[DD-PBE0 on HSE06 geometries] C (Fd-3m), Al on C's site next to N on C's site, charge -1, spin 1/2, about Cs symmetry, nucleus: C with 3 C at 1.49 to 1.50 Å, with the most spin: isotropic ¹³C hyperfine coupling a = 179 MHz, axial ¹³C hyperfine coupling b (A∥ = a + 2b) = 61.4 MHz, net spin on the atom (in its Voronoi cell) = 0.516 electrons
[DD-PBE0 on HSE06 geometries] 4H-SiC (P6_3mc, no. 186), Cd_Si, 4H polytype, charge +1, spin 3/2, on the hexagonal site of Si, about C3v symmetry, nucleus: C with 4 Si at 1.88 to 1.89 Å, 2.88 Å from the atom with the most spin, mean of 3 alike, the lower in isotropic coupling's size of 2 such: isotropic ¹³C hyperfine coupling a = 3.01 MHz, axial ¹³C hyperfine coupling b (A∥ = a + 2b) = 1.66 MHz, net spin on the atom (in its Voronoi cell) = 0.045 electrons